Calculated properties

| Formula | Symmetry | Functional | Result |
|---|---|---|---|
| orthorhombic HfRu4Ga3 | Pmmm | DFT (r2SCAN) | hafnium electric field gradient (V_zz) 3.21 ×10²¹ V/m²; η of the EFG at Hf 0.33; absolute value of eQV_zz/h at the hafnium nucleus 262 MHz; highest ν_NQR(Hf) 55.5 MHz |
| rhombohedral Rb3Np3SnS8 | R-3m | r2SCAN+rVV10 | rubidium electric field gradient (V_zz) -6.02 ×10²¹ V/m²; η of the EFG at Rb 0.40; absolute value of eQV_zz/h at the rubidium nucleus 19.4 MHz; highest ν_NQR(Rb) 9.97 MHz; tin electric field gradient (V_zz) 1.15 ×10²¹ V/m²; η of the EFG at Sn 0.75 |
| monoclinic Ba6IrS2I3 | C2/m | r2SCAN+rVV10 | sulfur electric field gradient (V_zz) 0.85 ×10²¹ V/m²; η of the EFG at S 0.42; absolute value of eQV_zz/h at the sulfur nucleus 1.43 MHz; highest ν_NQR(S) 0.735 MHz |
| orthorhombic Ba2AlAsSe5 | Pnma | r2SCAN+rVV10 | barium electric field gradient (V_zz) -1.74 ×10²¹ V/m²; η of the EFG at Ba 0.90; absolute value of eQV_zz/h at the barium nucleus 9.96 MHz; highest ν_NQR(Ba) 5.61 MHz; aluminum electric field gradient (V_zz) 1.33 ×10²¹ V/m²; η of the EFG at Al 0.87 |
| monoclinic Sc2ZrNbN4 | P2/m | DFT (r2SCAN) | zirconium electric field gradient (V_zz) -1.40 ×10²¹ V/m²; η of the EFG at Zr 0.55; absolute value of eQV_zz/h at the zirconium nucleus 5.98 MHz; highest ν_NQR(Zr) 1.70 MHz; niobium electric field gradient (V_zz) -1.64 ×10²¹ V/m²; η of the EFG at Nb 0.97 |
| tetragonal RaGa2Po4 | I422 | r2SCAN+rVV10 | radium electric field gradient (V_zz) 6.07 ×10²¹ V/m²; η of the EFG at Ra 0.00; gallium electric field gradient (V_zz) 0.51 ×10²¹ V/m²; η of the EFG at Ga 0.94; absolute value of eQV_zz/h at the gallium nucleus 2.10 MHz; highest ν_NQR(Ga) 1.19 MHz |
| Cs2AgVBr6 | Fm-3m | r2SCAN+U+rVV10 | cesium electric field gradient (V_zz) 0.42 ×10²¹ V/m²; η of the EFG at Cs 0.00; absolute value of eQV_zz/h at the cesium nucleus 0.035 MHz; highest ν_NQR(Cs) 0.008 MHz; silver electric field gradient (V_zz) 0.078 ×10²¹ V/m²; η of the EFG at Ag 0.13 |
| monoclinic Ba3PbI2 | C2/c | r2SCAN+rVV10 | lead electric field gradient (V_zz) -7.02 ×10²¹ V/m²; η of the EFG at Pb 0.26 |
| monoclinic MnFe3Ni6 | P2_1/m | DFT (r2SCAN) | manganese electric field gradient (V_zz) 0.22 ×10²¹ V/m²; η of the EFG at Mn 0.21; absolute value of eQV_zz/h at the manganese nucleus 1.72 MHz; highest ν_NQR(Mn) 0.511 MHz |
| hexagonal AcPd2Al3 | P6/mmm | DFT (r2SCAN) | actinium electric field gradient (V_zz) 23.5 ×10²¹ V/m²; η of the EFG at Ac 0.00; palladium electric field gradient (V_zz) -4.21 ×10²¹ V/m²; η of the EFG at Pd 0.00; absolute value of eQV_zz/h at the palladium nucleus 67.2 MHz; highest ν_NQR(Pd) 20.1 MHz |
| monoclinic C16H13ClOS | Cc | r2SCAN+rVV10 | oxygen electric field gradient (V_zz) -17.2 ×10²¹ V/m²; η of the EFG at O 0.13; absolute value of eQV_zz/h at the oxygen nucleus 10.7 MHz; highest ν_NQR(O) 3.19 MHz; sulfur electric field gradient (V_zz) -22.0 ×10²¹ V/m²; η of the EFG at S 0.81 |
| tetragonal BaZn2AlSi | I4mm | DFT (r2SCAN) | barium electric field gradient (V_zz) 4.06 ×10²¹ V/m²; η of the EFG at Ba 0.00; absolute value of eQV_zz/h at the barium nucleus 23.2 MHz; highest ν_NQR(Ba) 11.6 MHz; zinc electric field gradient (V_zz) -3.71 ×10²¹ V/m²; η of the EFG at Zn 0.31 |
| orthorhombic Ca2SnO4 | Pccn | DFT (r2SCAN) | calcium electric field gradient (V_zz) 2.63 ×10²¹ V/m²; η of the EFG at Ca 0.61; absolute value of eQV_zz/h at the calcium nucleus 2.59 MHz; highest ν_NQR(Ca) 0.534 MHz; tin electric field gradient (V_zz) -8.53 ×10²¹ V/m²; η of the EFG at Sn 0.49 |
| monoclinic RuO(SO4) | C2/c | DFT (r2SCAN) | ruthenium electric field gradient (V_zz) 5.84 ×10²¹ V/m²; η of the EFG at Ru 0.97; absolute value of eQV_zz/h at the ruthenium nucleus 65.0 MHz; highest ν_NQR(Ru) 17.3 MHz; sulfur electric field gradient (V_zz) -1.53 ×10²¹ V/m²; η of the EFG at S 0.48 |
| monoclinic La6Ir3Ge | P2_1/m | DFT (r2SCAN) | germanium electric field gradient (V_zz) -2.28 ×10²¹ V/m²; η of the EFG at Ge 0.91; absolute value of eQV_zz/h at the germanium nucleus 10.8 MHz; highest ν_NQR(Ge) 1.68 MHz |
| tetragonal La2PdAl10 | I4/mmm | DFT (r2SCAN) | lanthanum electric field gradient (V_zz) 5.47 ×10²¹ V/m²; η of the EFG at La 0.00; absolute value of eQV_zz/h at the lanthanum nucleus 27.2 MHz; highest ν_NQR(La) 5.83 MHz; palladium electric field gradient (V_zz) 3.69 ×10²¹ V/m²; η of the EFG at Pd 0.00 |
| monoclinic BaS3O9 | P2_1 | DFT (r2SCAN) | barium electric field gradient (V_zz) -4.82 ×10²¹ V/m²; η of the EFG at Ba 0.98; absolute value of eQV_zz/h at the barium nucleus 27.5 MHz; highest ν_NQR(Ba) 15.8 MHz |
| Na4Pu3HfTe8 | R-3m | r2SCAN+rVV10 | hafnium electric field gradient (V_zz) -3.63 ×10²¹ V/m²; η of the EFG at Hf 0.00; absolute value of eQV_zz/h at the hafnium nucleus 296 MHz; highest ν_NQR(Hf) 63.5 MHz |
| rhombohedral YCo2NiGa4 | R-3m | DFT (r2SCAN) | yttrium electric field gradient (V_zz) -0.83 ×10²¹ V/m²; η of the EFG at Y 0.81; cobalt electric field gradient (V_zz) -0.89 ×10²¹ V/m²; η of the EFG at Co 0.29; absolute value of eQV_zz/h at the cobalt nucleus 9.05 MHz; highest ν_NQR(Co) 1.92 MHz |
| trigonal Pt3Bi4Te2 | P31m | r2SCAN+rVV10 | tellurium electric field gradient (V_zz) -4.66 ×10²¹ V/m²; η of the EFG at Te 0.00 |
| tetragonal ZrPoO | P4/nmm | r2SCAN+rVV10 | zirconium electric field gradient (V_zz) 6.17 ×10²¹ V/m²; η of the EFG at Zr 0.00; absolute value of eQV_zz/h at the zirconium nucleus 26.3 MHz; highest ν_NQR(Zr) 7.88 MHz; polonium electric field gradient (V_zz) -19.8 ×10²¹ V/m²; η of the EFG at Po 0.00 |
| tetragonal LaMgRhSn2 | P4/nmm | DFT (r2SCAN) | lanthanum electric field gradient (V_zz) 8.47 ×10²¹ V/m²; η of the EFG at La 0.00; absolute value of eQV_zz/h at the lanthanum nucleus 42.2 MHz; highest ν_NQR(La) 9.04 MHz; magnesium electric field gradient (V_zz) -0.65 ×10²¹ V/m²; η of the EFG at Mg 0.00 |
| trigonal Nb3WCr8 | P3m1 | DFT (r2SCAN) | tungsten electric field gradient (V_zz) -0.38 ×10²¹ V/m²; η of the EFG at W 0.04 |
| orthorhombic BaYCuTe2Se | Cmcm | r2SCAN+rVV10 | copper electric field gradient (V_zz) 0.38 ×10²¹ V/m²; η of the EFG at Cu 0.81; absolute value of eQV_zz/h at the copper nucleus 2.01 MHz; highest ν_NQR(Cu) 1.11 MHz; tellurium electric field gradient (V_zz) 11.2 ×10²¹ V/m²; η of the EFG at Te 0.15 |